Relaxed structures from a DFT study of these cases:
- the sublimation Ga2(C2H6NO)2(Et)4(s) → Ga2(C2H6NO)2(Et)4(g) (C2H6NO has SMILES NCC[O-]); molecular crystal, hypothetical packing copied from the Al analogue
- the sublimation 1/2 Ga2(C2H6NO)2(Et)4(s) → GaC6H16NO(g) (C2H6NO has SMILES NCC[O-]); molecular crystal, hypothetical packing copied from the Al analogue
- gaseous Ga2(C2H6NO)2(Et)4 in the saturated vapor over solid Ga2(C2H6NO)2(Et)4 (C2H6NO has SMILES NCC[O-]); molecular crystal, hypothetical packing copied from the Al analogue
- gaseous GaC6H16NO in the saturated vapor over solid Ga2(C2H6NO)2(Et)4 (C2H6NO has SMILES NCC[O-]); molecular crystal, hypothetical packing copied from the Al analogue
- gaseous Ga2(C2H6NO)2(Et)4 (C2H6NO has SMILES NCC[O-]); hypothetical packing copied from the Al analogue
- gaseous GaC6H16NO, the monomer of Ga2(C2H6NO)2(Et)4 (C2H6NO has SMILES NCC[O-]); hypothetical packing copied from the Al analogue

They can include metastable forms, forms that only their symmetry keeps from distorting, and reference structures, such as a clean host or a free molecule. Many lattices were held, and may come from another functional.

The crystal (GaC6H16NO), relaxed in rev-vdW-DF2 with the lattice free:
{"group": "P2_1/c", "cell": {"a": 6.607, "b": 9.97, "c": 14.222, "beta": 114.2}, "sites": [["C", "4e", 0.0242, 0.018, 0.7177], ["C", "4e", 0.0331, 0.1182, 0.8011], ["C", "4e", 0.308, 0.1372, 0.1141], ["C", "4e", 0.315, 0.712, 0.5338], ["C", "4e", 0.3253, 0.2101, 0.6089], ["C", "4e", 0.3545, 0.6481, 0.0818], ["Ga", "4e", 0.0613, 0.1016, 0.598], ["H", "4e", 0.0485, 0.0701, 0.8739], ["H", "4e", 0.1174, 0.6811, 0.7239], ["H", "4e", 0.1212, 0.6399, 0.386], ["H", "4e", 0.1301, 0.0419, 0.3096], ["H", "4e", 0.1625, 0.5546, 0.2489], ["H", "4e", 0.1682, 0.0983, 0.0454], ["H", "4e", 0.1745, 0.1881, 0.8217], ["H", "4e", 0.2109, 0.6544, 0.5631], ["H", "4e", 0.2799, 0.1048, 0.182], ["H", "4e", 0.2955, 0.74, 0.8893], ["H", "4e", 0.353, 0.1806, 0.5402], ["H", "4e", 0.423, 0.6571, 0.1668], ["H", "4e", 0.4581, 0.0837, 0.1179], ["H", "4e", 0.4687, 0.1718, 0.6771], ["H", "4e", 0.4735, 0.6577, 0.5544], ["H", "4e", 0.4805, 0.5945, 0.0624], ["N", "4e", 0.1905, 0.7281, 0.4215], ["O", "4e", 0.1519, 0.5779, 0.0447]]}

A free molecule (12 C, 2 Ga, 32 H, 2 N and 2 O atoms), relaxed in rev-vdW-DF2:
50
pbc="F F F"
H -3.663 -2.279 2.875
H -3.693 -0.51 2.735
H -2.455 -1.297 3.721
H -1.433 3.647 3.189
H -0.143 2.472 3.473
H -1.838 2.024 3.774
H 3.663 2.279 -2.875
H 3.693 0.51 -2.735
H 2.455 1.297 -3.721
H 1.433 -3.647 -3.189
H 0.143 -2.472 -3.473
H 1.838 -2.024 -3.774
H 2.852 -0.72 1.336
H 1.608 -1.95 1.704
H -2.852 0.72 -1.336
H -1.608 1.95 -1.704
H 1.911 0.8 3.041
H 2.3 -0.78 3.79
H -1.911 -0.8 -3.041
H -2.3 0.78 -3.79
H -2.703 -1.548 0.633
H -1.463 -2.347 1.592
H -0.599 2.637 0.994
H -2.307 2.289 1.264
H 2.703 1.548 -0.633
H 1.463 2.347 -1.592
H 0.599 -2.637 -0.994
H 2.307 -2.289 -1.264
H -0.056 -1.306 3.671
H -0.033 0.259 4.205
H 0.056 1.306 -3.671
H 0.033 -0.259 -4.205
O 0.923 -0.204 0.79
O -0.923 0.204 -0.79
C -3.023 -1.385 2.778
C -1.173 2.579 3.091
C 3.023 1.385 -2.778
C 1.173 -2.579 -3.091
C 1.805 -0.854 1.67
C -1.805 0.854 -1.67
C 1.636 -0.267 3.068
C -1.636 0.267 -3.068
C -2.102 -1.446 1.553
C -1.292 2.078 1.648
C 2.102 1.446 -1.553
C 1.292 -2.078 -1.648
N 0.208 -0.349 3.421
N -0.208 0.349 -3.421
Ga -0.933 0.148 1.309
Ga 0.933 -0.148 -1.309

A free molecule (12 C, 2 Ga, 32 H, 2 N and 2 O atoms), relaxed in rev-vdW-DF2:
50
pbc="F F F"
H 3.123 3.251 -1.008
H 1.503 2.896 -0.365
H 1.788 2.877 -2.115
H -0.603 -2.659 -2.216
H -1.582 -2.036 -3.561
H -1.794 -1.391 -1.917
H -1.788 -2.877 2.115
H -3.123 -3.251 1.008
H -1.503 -2.896 0.365
H 1.582 2.036 3.561
H 1.794 1.391 1.917
H 0.603 2.659 2.216
H 0.962 -2.53 1.755
H 2.272 -1.361 1.421
H -0.962 2.53 -1.755
H -2.272 1.361 -1.421
H 1.177 -3.487 -0.507
H 2.763 -3.542 0.32
H -1.177 3.487 0.507
H -2.763 3.542 -0.32
H 3.048 0.89 -0.095
H 3.299 0.852 -1.843
H -0.441 0.22 -3.361
H 0.761 -1.036 -3.643
H -3.048 -0.89 0.095
H -3.299 -0.852 1.843
H 0.441 -0.22 3.361
H -0.761 1.036 3.643
H 3.438 -1.671 -1.016
H 2.566 -2.564 -2.098
H -3.438 1.671 1.016
H -2.566 2.564 2.098
O 0.497 -1.073 0.359
O -0.497 1.073 -0.359
C 2.232 2.613 -1.14
C -1.043 -1.742 -2.643
C -2.232 -2.613 1.14
C 1.043 1.742 2.643
C 1.438 -1.934 0.954
C -1.438 1.934 -0.954
C 1.999 -2.869 -0.113
C -1.999 2.869 0.113
C 2.563 1.119 -1.062
C 0.024 -0.673 -2.905
C -2.563 -1.119 1.062
C -0.024 0.673 2.905
N 2.507 -2.042 -1.223
N -2.507 2.042 1.223
Ga 0.99 -0.088 -1.269
Ga -0.99 0.088 1.269

A free molecule (6 C, 1 Ga, 16 H, 1 N and 1 O atoms), relaxed in rev-vdW-DF2:
25
pbc="F F F"
H 1.726 0.997 3.584
H 0.568 1.956 2.643
H 1.998 1.273 1.857
H -2.818 1.946 -1.937
H -2.314 0.24 -1.987
H -1.111 1.534 -2.147
H 0.08 -3.168 -1.508
H 1.06 -2.662 -0.104
H 0.308 -0.933 -2.531
H 1.947 -1.561 -2.151
H -0.34 -0.387 3.056
H 1.072 -1.089 2.275
H -2.796 0.997 0.404
H -1.547 2.231 0.267
H 2.037 -0.097 -0.302
H 1.246 0.84 -1.405
O -0.841 -1.792 -0.273
C 1.215 1.065 2.608
C -2.034 1.239 -1.617
C 0.321 -2.302 -0.862
C 0.991 -1.22 -1.717
C 0.415 -0.202 2.274
C -1.84 1.231 -0.096
N 1.177 -0.018 -0.853
Ga -0.522 -0.115 0.521

A free molecule (6 C, 1 Ga, 16 H, 1 N and 1 O atoms), relaxed in rev-vdW-DF2:
25
pbc="F F F"
H 1.12 -3.108 -2.417
H 1.763 -2.224 -1.027
H 1.339 -1.345 -2.505
H -3.101 2.112 1.69
H -1.609 2.508 0.807
H -1.556 1.431 2.216
H 2.146 2.208 -0.649
H 2.363 0.457 -0.922
H 1.013 1.796 1.492
H 2.574 0.909 1.501
H -0.703 -2.77 -0.65
H -1.116 -1.976 -2.162
H -3.003 0.779 -0.451
H -2.885 -0.319 0.92
H 1.379 -1.101 1.11
H 0.384 -0.318 2.17
O 0.401 1.18 -1.063
C 1.023 -2.169 -1.846
C -2.147 1.697 1.322
C 1.674 1.219 -0.483
C 1.579 0.975 1.028
C -0.401 -1.948 -1.322
C -2.353 0.494 0.395
N 0.788 -0.273 1.231
Ga -0.672 -0.214 -0.386
